Calculated properties

Task: estimate the RPBE ΔSCF on r2SCAN+rVV10 geometries result for a C atom (bonded to 2 H, and to 3 Ru of the surface) of intact adsorbed CH2 on Ru(0001) with a quarter monolayer of atomic oxygen adsorbed at hcp hollows in a (2×2) arrangement (coverage 0.99 per nm²) (remark: not checked against measurements).
Answer: XPS chemical shift of C 1s vs. C bonded to 4 H in CH4(g) (adsorbate-free surface work function added) -2.24 eV

Task: estimate the RPBE on r2SCAN geometries result for Mo migration by the vacancy mechanism in TiB2 (P6/mmm) (on Ti's site, paired with a vacancy of Ti) (remark: not checked against measurements; activation energies built on it missed their lab check).
Answer: migration barrier within the (001) plane 7.01 eV, upper bound on the barrier to 3D long-range migration, Em 9.20 eV and highest saddle-point energy for solute jumps, relative to the most stable solute–vacancy pair 7.01 eV